Calculated properties

* amorphous SiO2 surface bearing 4.1 OH groups per nm², Ge2H6 adsorbed, 1.45 nm² slab cell, gas phase at 10 Pa: transition-state theory on ωB97M-V//r2SCAN+rVV10 (remark: not checked against measurements; one patch of a glass that a learned potential made; the slab has a lower form) log10(θ) at adsorption-desorption equilibrium for the intact molecule, 250 °C, reactions ignored -6.9